Calculated properties

Calculations on CrFePtNi (space group No. 99) (in the MoFePtNi lattice) with PBEsol yield a magnetic moment per atom of 0.94 μB per atom.